First-principles data

formula & system & method & remark & transition-state energy (relative to the separated reactants) [eV] & activation barrier (from the adsorbed state) [eV] & shift of the transition-state energy by the inhibitor (inhibited less uninhibited surface, each at its best site) [eV] \\
\hline
bare TiN(100) & reaction Ru(dmbd)(CO)3 → Ru(CO)3* + dmbd* (Ru(dmbd)(CO)3 = tricarbonyl(2,3-dimethylbutadiene)ruthenium) at a full inhibitor layer of trimethoxy(propyl)silane (bound by Si(nPr)(OMe)3 → SiC5H13O2* + CH3O*; 1.7 per nm²), less one molecule per cell,, 1.78 nm² cell & optB88-vdW//r2SCAN+rVV10 & not checked against measurements; an unconfirmed saddle & -0.52 & 1.06 & 0.41 \\